First-principles data

Pt3 Rh1 (1 0 0) surface in I4/mmm, 5.8 Å thick / r2SCAN meta-GGA (remark: doubtful) / N(E) within ~0.2 eV of EF: 1.746 states/eV per atom
Ge1 Ni1 Zr4 (1 0 0) surface in I422, 13.0 Å thick / MS1 / N(E) within ~0.2 eV of EF: 1.172 states/eV per atom
Ti5Ru6As, (001) film, about 13 Å thick (on the ordered crystal's own axes) / SG4 / N(E) within ~0.2 eV of EF: 0.645 states/eV per atom
Ca2 Pd3 Sb1 (10-10) surface in P63/mmc, 14.5 Å thick / DFT (PBEsol) / N(E) within ~0.2 eV of EF: 0.524 states/eV per atom
PdAu2Sn4 in C2/m, (010) surface, 4.2 Å film / r2SCAN+SOC / N(E) within ~0.2 eV of EF: 0.534 states/eV per atom
CeSi2 (cerium disilicide) in I41/amd, (1 1 0) slab, 5.7 Å thick / DFT (PBEsol) (remark: doubtful: the average over energy may be far from the value at the Fermi level itself, and can even change the other way) / N(E) within ~0.2 eV of EF: 2.392 states/eV per atom
CoGe (cobalt monogermanide) in Pnma, (0 0 1) slab, 9.1 Å thick / r2SCAN meta-GGA / N(E) within ~0.2 eV of EF: 0.762 states/eV per atom
Bi1 Ca1 Pd1, thin (100)-oriented layer, ~11 Å thick, indexed on the ordered crystal's axes, outermost Bi replaced by Zn / r2SCAN meta-GGA / N(E) within ~0.2 eV of EF: 0.491 states/eV per atom
In2GaP2As in P-3m1 / r2SCAN meta-GGA / N(E) within ~0.2 eV of EF: 0.458 states/eV per atom
Cu2TiTe3 in P21/m, sheet, 2 layers / r2SCAN+D3(BJ) / N(E) within ~0.2 eV of EF: 0.191 states/eV per atom
Ag1 Se1 Y2 in Cmcm / BLYP / N(E) within ~0.2 eV of EF: 0.591 states/eV per atom
Ca2Mg3Ir in P63/mmc, (10-10) surface, 15.3 Å film / r2SCAN+D3(BJ) / N(E) within ~0.2 eV of EF: 0.610 states/eV per atom
K2TcCl6, (111) film, about 11 Å thick, with Rb for the outermost K / HSE06 hybrid DFT / N(E) within ~0.2 eV of EF: 0.710 states/eV per atom
Zr5In in Cmmm / r2SCAN meta-GGA / N(E) within ~0.2 eV of EF: 1.108 states/eV per atom
Cu7 Rh3 in C2/m / r2SCAN meta-GGA / N(E) within ~0.2 eV of EF: 0.881 states/eV per atom
Ge3 Pt1 Sr1 in I4mm / rVV10 / N(E) within ~0.2 eV of EF: 0.332 states/eV per atom